Computed values

At the DFT (r2SCAN) level, Co migration by the vacancy mechanism in TiSi2 (Cmcm) (on Ti's site, paired with a vacancy of Ti, axes a < c < b, rich limits set by the pure elements or spontaneous vacancies, ignoring other compounds) (remark: this method missed its lab check; an upper bound; a lower path may be missing; diffusion in real samples may be far faster) shows a Ti-rich activation energy for diffusion via equilibrium vacancies of 6.41 eV and a Si-rich activation energy for diffusion via equilibrium vacancies of 5.00 eV.

According to PBEsol on r2SCAN geometries, vacancy-mediated magnesium diffusion in hexagonal Hf (P63/mmc) (substitutional on the Hf site, paired with V_Hf) (remark: the same calculation in r2SCAN missed its lab check on differences between solutes) has an intrinsic diffusion activation energy (equilibrium vacancies) of 3.22 eV and an Ea for diffusion at constant cv of 0.87 eV.

According to RPBE on r2SCAN geometries, vacancy-mediated hafnium diffusion in hexagonal titanium aluminum carbide (Ti2AlC) (P63/mmc) (substitutional on the Al site, paired with V_Al) (remark: the same calculation in r2SCAN missed its lab check; an upper bound; diffusion in real samples may be far faster) has an activation energy for diffusion including the vacancy formation energy relative to bulk aluminum of 3.70 eV.

At the RPBE on r2SCAN geometries level, vacancy-mediated palladium diffusion in tetragonal titanium tantalum nitride (TiTaN2) (I41/amd) (ordered alloy, substitutional on the N site, paired with a N vacancy) (remark: the same calculation in r2SCAN missed its lab check; diffusion in real samples may be far faster) shows an Ea for diffusion, equilibrium cv, vs. N2 of 3.72 eV.

According to PBEsol on r2SCAN geometries, vacancy-mediated cadmium diffusion in cubic Ru-Ti compound RuTi (Pm-3m) (at a Ti lattice site with a paired Ti vacancy, rich limits bounded by the pure elements or by spontaneously forming vacancies, no competing compounds included) (remark: the same calculation in r2SCAN missed its lab check; may not be converged with the cell's size; an upper bound; diffusion in real samples may be far faster) has a Ru-rich activation energy for diffusion via equilibrium vacancies of 5.08 eV and a Ti-rich activation energy for diffusion via equilibrium vacancies of 6.59 eV.

At the PBEsol on r2SCAN geometries level, vacancy-mediated titanium diffusion in cubic molybdenum silicide (Mo3Si) (Pm-3n) (at a Mo lattice site with a paired Mo vacancy, rich limits bounded by the pure elements or by spontaneously forming vacancies, no competing compounds included) (remark: the same calculation in r2SCAN missed its lab check; diffusion in real samples may be far faster) shows a Mo-rich activation energy for diffusion via equilibrium vacancies of 5.55 eV and a Si-rich activation energy for diffusion via equilibrium vacancies of 5.05 eV.

At the DFT (r2SCAN) level, Si migration by the vacancy mechanism in Ru2Al3 (I4/mmm) (on Al's site, paired with a vacancy of Al, rich limits set by the pure elements or spontaneous vacancies, ignoring other compounds) (remark: this method missed its lab check; diffusion in real samples may be far faster) shows a Ru-rich activation energy for diffusion via equilibrium vacancies of 3.17 eV and an Al-rich activation energy for diffusion via equilibrium vacancies of 4.44 eV.

According to RPBE on r2SCAN geometries, vacancy-mediated tantalum diffusion in hexagonal hafnium boride (HfB2) (P6/mmm) (at a Hf lattice site with a paired Hf vacancy, rich limits bounded by the pure elements or by spontaneously forming vacancies, no competing compounds included) (remark: the same calculation in r2SCAN missed its lab check; may not be converged with the cell's size; diffusion in real samples may be far faster) has a Hf-rich activation energy for diffusion via equilibrium vacancies of 11.02 eV and a B-rich activation energy for diffusion via equilibrium vacancies of 8.09 eV.

According to RPBE on r2SCAN geometries, vacancy-mediated nickel diffusion in hexagonal vanadium nitride (VN) (P-6m2) (at a V lattice site with a paired V vacancy, rich limits bounded by the pure elements or by spontaneously forming vacancies, no competing compounds included) (remark: the same calculation in r2SCAN missed its lab check; diffusion in real samples may be far faster) has a V-rich activation energy for diffusion via equilibrium vacancies of 5.79 eV and a N-rich activation energy for diffusion via equilibrium vacancies of 3.85 eV.

At the RPBE on r2SCAN geometries level, vacancy-mediated palladium diffusion in hexagonal tungsten carbide (WC) (P-6m2) (at a W lattice site with a paired W vacancy, rich limits bounded by the pure elements or by spontaneously forming vacancies, no competing compounds included) (remark: the same calculation in r2SCAN missed its lab check; diffusion in real samples may be far faster) shows a W-rich activation energy for diffusion via equilibrium vacancies of 8.99 eV and a C-rich activation energy for diffusion via equilibrium vacancies of 8.58 eV.

At the RPBE on r2SCAN geometries level, vacancy-mediated nickel diffusion in orthorhombic titanium silicide (TiSi) (Pnma) (substituting for Si, with an Si vacancy partner, cell setting b < c < a, rich conditions bounded by the elemental phases or by spontaneous vacancy formation, other compounds neglected) (remark: the same calculation in r2SCAN missed its lab check; an upper bound; diffusion in real samples may be far faster) shows a Ti-rich activation energy for diffusion via equilibrium vacancies of 3.63 eV and a Si-rich activation energy for diffusion via equilibrium vacancies of 5.11 eV.

According to DFT (r2SCAN), Mg migration by the vacancy mechanism in MoSi2 (I4/mmm) (on Si's site, paired with a vacancy of Si, rich limits set by the pure elements or spontaneous vacancies, ignoring other compounds) (remark: this method missed its lab check; may not be converged with the cell's size; diffusion in real samples may be far faster) has a Mo-rich activation energy for diffusion via equilibrium vacancies of 2.71 eV and a Si-rich activation energy for diffusion via equilibrium vacancies of 3.42 eV.

According to DFT (r2SCAN), vacancy-mediated yttrium diffusion in cubic hafnium carbide (HfC) (Fm-3m) (at a Hf lattice site with a paired Hf vacancy, rich limits bounded by the pure elements or by spontaneously forming vacancies, no competing compounds included) (remark: this method missed its lab check; a lower path may be missing; diffusion in real samples may be far faster) has a Hf-rich activation energy for diffusion via equilibrium vacancies of 12.74 eV and a C-rich activation energy for diffusion via equilibrium vacancies of 11.30 eV.

According to RPBE on r2SCAN geometries, vacancy-mediated zirconium diffusion in cubic Au-Al compound AuAl2 (Fm-3m) (at an Al lattice site with a paired Al vacancy, rich limits bounded by the pure elements or by spontaneously forming vacancies, no competing compounds included) (remark: the same calculation in r2SCAN missed its lab check; diffusion in real samples may be far faster) has an Au-rich activation energy for diffusion via equilibrium vacancies of 1.41 eV and an Al-rich activation energy for diffusion via equilibrium vacancies of 2.04 eV.

At the PBEsol on r2SCAN geometries level, vacancy-mediated hafnium diffusion in hexagonal Os (P63/mmc) (substitutional on the Os site, paired with V_Os) (remark: the same calculation in r2SCAN missed its lab check on differences between solutes) shows an intrinsic diffusion activation energy (equilibrium vacancies) of 6.28 eV and an Ea for diffusion at constant cv of 2.80 eV.

At the PBEsol on r2SCAN geometries level, vacancy-mediated silver diffusion in orthorhombic nickel silicide (Ni2Si) (Pnma) (substitutional on the Ni site, paired with a Ni vacancy, b < a < c setting, chemical potentials limited by the elemental phases or spontaneous vacancy formation, competing compounds neglected) (remark: the same calculation in r2SCAN missed its lab check; diffusion in real samples may be far faster) shows a Ni-rich activation energy for diffusion via equilibrium vacancies of 2.34 eV and a Si-rich activation energy for diffusion via equilibrium vacancies of 1.40 eV.

According to PBEsol on r2SCAN geometries, vacancy-mediated chromium diffusion in trigonal vanadium nitride (V2N) (P-31m) (at a V lattice site with a paired V vacancy, rich limits bounded by the pure elements or by spontaneously forming vacancies, no competing compounds included) (remark: the same calculation in r2SCAN missed its lab check; diffusion in real samples may be far faster) has a V-rich activation energy for diffusion via equilibrium vacancies of 5.69 eV and a N-rich activation energy for diffusion via equilibrium vacancies of 4.01 eV.

According to RPBE on r2SCAN geometries, vacancy-mediated scandium diffusion in cubic Ir (Fm-3m) (substitutional on the Ir site, paired with V_Ir) (remark: the same calculation in r2SCAN missed its lab check on differences between solutes) has an intrinsic diffusion activation energy (equilibrium vacancies) of 3.81 eV and an Ea for diffusion at constant cv of 2.33 eV.

According to optB86b-vdW on r2SCAN geometries, vacancy-mediated scandium diffusion in tetragonal niobium nitride (Nb4N3) (I4/mmm) (at a Nb lattice site with a paired Nb vacancy, rich limits bounded by the pure elements or by spontaneously forming vacancies, no competing compounds included) (remark: the same calculation in r2SCAN missed its lab check; diffusion in real samples may be far faster) has a Nb-rich activation energy for diffusion via equilibrium vacancies of 5.70 eV and a N-rich activation energy for diffusion via equilibrium vacancies of 3.69 eV.

At the DFT (r2SCAN) level, vacancy-mediated cadmium diffusion in cubic hafnium nitride (HfN) (Fm-3m) (at a Hf lattice site with a paired Hf vacancy, rich limits bounded by the pure elements or by spontaneously forming vacancies, no competing compounds included) (remark: this method missed its lab check; diffusion in real samples may be far faster) shows a Hf-rich activation energy for diffusion via equilibrium vacancies of 5.21 eV and a N-rich activation energy for diffusion via equilibrium vacancies of 4.32 eV.

At the DFT (r2SCAN) level, Be migration by the vacancy mechanism in TiB2 (P6/mmm) (on Ti's site, paired with a vacancy of Ti, rich limits set by the pure elements or spontaneous vacancies, ignoring other compounds) (remark: this method missed its lab check; may not be converged with the cell's size; diffusion in real samples may be far faster) shows a Ti-rich activation energy for diffusion via equilibrium vacancies of 9.98 eV and a B-rich activation energy for diffusion via equilibrium vacancies of 6.61 eV.

At the DFT (r2SCAN) level, vacancy-mediated beryllium diffusion in orthorhombic zirconium silicide (ZrSi2) (Cmcm) (on Si's site, paired with a Si vacancy, axes c < a < b, rich limits from the pure elements or spontaneous vacancy formation, competing phases ignored) (remark: this method missed its lab check; diffusion in real samples may be far faster) shows a Zr-rich activation energy for diffusion via equilibrium vacancies of 1.62 eV and a Si-rich activation energy for diffusion via equilibrium vacancies of 2.41 eV.

At the DFT (r2SCAN) level, vacancy-mediated cadmium diffusion in cubic zirconium nitride (ZrN) (Fm-3m) (at a N lattice site with a paired N vacancy, rich limits bounded by the pure elements or by spontaneously forming vacancies, no competing compounds included) (remark: this method missed its lab check; diffusion in real samples may be far faster) shows a Zr-rich activation energy for diffusion via equilibrium vacancies of 3.17 eV and a N-rich activation energy for diffusion via equilibrium vacancies of 5.39 eV.

At the RPBE on r2SCAN geometries level, vacancy-mediated platinum diffusion in orthorhombic rhodium silicide (RhSi) (Pnma) (substitutional on the Si site, paired with a Si vacancy, b < a < c setting, chemical potentials limited by the elemental phases or spontaneous vacancy formation, competing compounds neglected) (remark: the same calculation in r2SCAN missed its lab check; an upper bound; diffusion in real samples may be far faster) shows a Rh-rich activation energy for diffusion via equilibrium vacancies of 1.37 eV and a Si-rich activation energy for diffusion via equilibrium vacancies of 2.95 eV.